DFT results

| Formula | Symmetry | Case | Theory | Fundamental gap from Hubbard-corrected PBEsol (PBEsol+U+V) [eV] |
|---|---|---|---|---|
| NiMnSn₂O₆ (nickel manganese tin oxide) | R3̄, No. 148 | element: Mn | PBEsol+U+V (U and V by linear response) | 1.74 |